Simulation summary

With r2SCAN on r2SCAN+rVV10 geometries, we obtain for a surface O atom (bonded to 2 Hf, and to Al of the adsorbate; 0.1 Å above the adsorbate-free surface's top heavy atom; O-Hf 2.03 to 2.19 Å, O-adsorbate Al 1.83 Å) beside reacted AlEt3 (split into C4H10Al (on Hf and O) and C2H5 (on Hf)) on bare monoclinic HfO2(001) (coverage 0.95 per nm²) (remark: the surface is metastable, as it has a lower form; other products may be lower) a Bader charge of O (ground state) of -1.44 e and a Bader charge of O (with the core hole, counting its charge) of -0.85 e.

With r2SCAN, we obtain for the La<sub>Zr</sub>-Cl<sub>O</sub> complex in baddeleyite (ZrO<sub>2</sub>) (charge 0, on the O site with 3 Zr at 2.05 to 2.16 Å, atom: O with 2 Zr at 1.98 to 2.14 Å and 1 La at 2.25 Å, 2.2 Å from the defect) a Bader charge of O (ground state) of -1.29 e and a change in the Bader charge of O (from the perfect crystal) of 0.01 e.

Calculations on an O atom (bonded to C, and to Al of the surface; O-C 1.17 Å, O-surface Al 2.05 Å; one of 2 alike) of intact adsorbed dicobalt hexacarbonyl tert-butylacetylene on clean (0001)-oriented α-Al<sub>2</sub>O<sub>3</sub> surface (surface coverage 0.73 nm⁻²) with r2SCAN on r2SCAN+rVV10 geometries (remark: a bond of the surface opens; less sure, as electrons probably drifted into a level that the hole pulls down) yield a Bader charge of O (with the core hole, counting its charge) of -0.78 e and an adsorbate's gain of Bader electrons with the core hole (which overstates the charge transfer) of 0.16.

With r2SCAN on r2SCAN+rVV10 geometries, we obtain for a surface O atom (bonded to 2 La, and to W of the adsorbate; 0.2 Å above the adsorbate-free surface's top heavy atom) beside the adsorbed product of the step O-H* + WF6 → O-WF5* + HF on hydroxylated hexagonal La2O3(0001), with 10.0 OH per nm² (coverage 0.83 per nm²) (remark: one of several forms of this termination; the surface is metastable, as it has a lower form; the product may have lower forms) a Bader charge of O (ground state) of -1.07 e.

With r2SCAN on r2SCAN+rVV10 geometries, we obtain for a surface O atom (bonded to Si, and to Si of the adsorbate; 0.4 Å below the adsorbate-free surface's top heavy atom) beside the adsorbed product of the step O-SiHMe(OEt)* + H2O → O-SiHMe(OH)* + EtOH (earlier: SiHMe(OEt)2 binds at O-H and loses OEt as EtOH) on amorphous SiO<sub>2</sub> surface at a coverage of 4.1 OH per nm² (surface coverage 0.69 nm⁻²) (remark: one small patch, and a learned potential made the glass; the surface is metastable, as it has a lower form; the product may have lower forms) a Bader charge of O (ground state) of -1.63 e and a Bader charge of O (with the core hole, counting its charge) of -0.90 e.

With r2SCAN, we obtain for the Mg<sub>Al</sub>-Ca<sub>La</sub> complex in rhombohedral LaAlO<sub>3</sub> (net charge 0 e) a Bader charge of O (one atom 1.6 Å from the defect's centre) of -1.52 e, a Bader charge of O (one atom 1.7 Å from the defect's centre) of -0.87 e, a Bader charge of O (one atom 1.9 Å from the defect's centre) of -1.52 e, a Bader charge of O (one atom 2.4 Å from the defect's centre) of -0.83 e, a Bader charge of O (one atom 2.9 Å from the defect's centre) of -1.57 e and a Bader charge of O (one atom 3.0 Å from the defect's centre) of -1.57 e.